amorphous InGaZnO4, O atom (of a hydroxyl; neighbours Ga at 2.01 Å (which has 5 O), Zn at 2.01 Å (4 O), Zn at 2.10 Å (5 O); H at 0.971 Å; 0.97 Å from the defect) at interstitial H (charge +1; as a hydroxyl; nearest metals Ga at 2.4 Å, Zn at 2.4 Å, Zn at 2.5 Å, Zn at 2.8 Å and Ga at 2.9 Å) by HSE06 ΔSCF on r2SCAN geometries (remark: a learned potential made the glass; without the cell's charged background, about 0.2 eV higher per unit of positive charge) => ΔEB(O 1s) with respect to the pristine-film O average 1.49 eV